Simulation summary

crystal	system	theory	remark	result
gaseous LaCl2Br⁻	doublet, anion of: bromodichlorolanthanum	ωB97X-D3(BJ)	-	ω_1 (harmonic, 6 modes in ascending order) 30 cm⁻¹; ω_2 (harmonic, 6 modes in ascending order) 54 cm⁻¹; ω_3 (harmonic, 6 modes in ascending order) 66 cm⁻¹; ω_4 (harmonic, 6 modes in ascending order) 201 cm⁻¹; ω_5 (harmonic, 6 modes in ascending order) 282 cm⁻¹; ω_6 (harmonic, 6 modes in ascending order) 291 cm⁻¹
α-cristobalite SiO₂(101) surface with 4.9 single silanol groups per nm²	band of the antisymmetric Mo-Cl stretch of Cl bonded to Mo (the higher in wavenumber of 2 such; one mode per cell) at the reacting site before the step O-MoCl4* + NH3 → O-MoCl3(NH2)* + HCl (earlier: MoCl5 binds at O-H and loses Cl as HCl), slab model with a cell area of 1.6 nm²	rev-vdW-DF2	such values missed their lab check in r2SCAN+rVV10	harmonic frequency 423 cm⁻¹
monoclinic hafnium(IV) oxide	complex formed by Hf-site Sr and O-site N, charge -1, at a 3-fold site of O, C1 symmetry, local vibrational mode: the only one	PBEsol at r2SCAN's lattice	its lab check passed, but had no case like this; may lie within the host's longitudinal optical band	harmonic vibrational frequency 847 cm⁻¹
β-trisilicon tetranitride	complex formed by Si-site C and Si-site B, charge 0, C1 symmetry, local vibrational mode: the 4th highest of 5, in a phonon gap	r²SCAN	its lab check passed, but had no case like this; may lie within the host's longitudinal optical band	harmonic vibrational frequency 773 cm⁻¹; harmonic frequency with ¹³C substituted for ¹²C at the defect C atom 772 cm⁻¹; harmonic vibrational frequency with the defect's ¹¹B replaced by ¹⁰B 778 cm⁻¹; harmonic LVM frequency for ¹⁵N instead of ¹⁴N at one nitrogen located 1.42 Å from the defect carbon 769 cm⁻¹